Compound & Case & Functional & Remark & Result \\
\hline
clean (111) surface of platinum & one impact of a neutral 6.8 eV Xe atom, incident at 30° from the normal, on a line that passes 1.00 Å from Pt at the top and 1.90 Å from Pt at the top, slab at 0 K, depths below the host's highest atom, negative above it & r²SCAN molecular dynamics & one trajectory, not a mean & E_kin of the projectile at 118.4 fs 1.27 eV; E_kin of the projectile at 160.4 fs 1.85 eV; E_kin of the projectile at 196.4 fs 2.12 eV; E_kin of the projectile at 232.4 fs 2.19 eV; E_kin of the projectile at 304.4 fs 2.13 eV; E_kin of the projectile at 340.4 fs 2.10 eV \\
clean (100) surface of tungsten & one impact of a neutral 8 eV He atom, incident along the normal, on a line that passes 1.41 Å from W at the top and 1.74 Å from W at the top, slab at 0 K, depths below the host's highest atom, negative above it & r²SCAN molecular dynamics & the total energy wasn't well conserved; one trajectory, not a mean & E_kin of the projectile at 24.2 fs 1.17 eV; E_kin of the projectile at 27.3 fs 2.91 eV; E_kin of the projectile at 36.1 fs 6.39 eV; E_kin of the projectile at 39.7 fs 7.07 eV; E_kin of the projectile at 43.2 fs 7.35 eV; E_kin of the projectile at 50 fs 7.49 eV \\